We ran DFT-LDA on Ag1 F4 Li3 Sr4 Te4 (No. 121) and found that its computed band gap is 2.2 eV.
We ran r2SCAN meta-GGA on Ag1 Al1 Y1 (No. 12) and found that its density is 5.752 g/cm³, its mean distance to the nearest neighbour is 2.786 Å, its lattice constant a is 10.50 Å, its lattice constant b is 4.541 Å, its lattice constant c is 7.217 Å and its β of the conventional cell is 131.3 °.
When Ca2 Cd1 Ge3 Pt4 (No. 115) is calculated with MACE-MPA-0 (machine-learned potential), the formation energy is -0.7 eV per atom.
When hexagonal WC (No. 187) (ε_[11-20] = +3%, uniaxial) is calculated with r2SCAN meta-GGA, the computed band gap is 0.0 eV. Experiment gives unstrained WC (P-6m2) a band gap of 0 eV (a metal, no gap).
We ran DFT (PBEsol) on Fe2 Sb3 (No. 167) (-1.5% (0001) biaxial strain) and found that its energy relative to the unstrained cell is 4.401 meV/atom and its mean in-plane stress, positive in tension is -2.491 GPa.
When C5H4O3 (No. 14) (P = 2 GPa) is calculated with HSE06+D3, the longest distance from C to its first shell of neighbours is 1.447 Å and the change in volume is -10.63 %.
When Bi2 Cd1 S4 (No. 166) is calculated with HSE06+D3(BJ), the computed band gap is 1.4 eV.
When Cd2 S2 Te1 Zn1 (No. 156) (ε_[1-100] = +1.5%, uniaxial) is calculated with PET-OMat-S (machine-learned potential), the energy relative to the unstrained cell is 0.780 meV/atom and the uniaxial stress, positive in tension is 0.613 GPa.
We ran HSE06 hybrid DFT on O2 Sr1 (No. 62) (+0.5% (010) biaxial strain) and found that its computed smallest direct gap is 4.825 eV.
When C10H14MgN4O8 (No. 2) (P = 1 GPa) is calculated with r2SCAN+rVV10 (remark: doubtful), the hole mass (harmonic mean over directions) is 9.171 m_e.
We ran GW (G0W0 from HSE06) on Ba1 O4 Sr1 (No. 12) (P = 16 GPa) and found that its computed smallest direct gap is 4.995 eV and its median energy of the optical transitions is 13.22 eV.
When H1 S1 Sc1 (No. 187) is calculated with HSEsol, the computed band gap is 1.6 eV.
When Al1 As1 In6 P2 Sb4 (No. 8) is calculated with r2SCAN meta-GGA, the density is 5.251 g/cm³, the mean distance to the nearest neighbour is 2.630 Å, the lattice constant a is 19.20 Å, the lattice constant b is 4.414 Å, the lattice constant c is 10.76 Å and the β of the conventional cell is 111.7 °.
When Cu5 Nb3 Ti2 (No. 123) is calculated with r2SCAN meta-GGA, the formation energy is 0.0 eV per atom.
When C4 Nb1 Sc1 Zr2 (No. 10) is calculated with DFT (PBEsol), the density of states within about 0.4 eV of the Fermi level is 0.177 states/eV per atom.
We ran DFT (PBEsol) on Ge1 O4 Zr1 (No. 125) (+2% (001) biaxial strain) and found that its electron effective mass is 1.51 electron masses.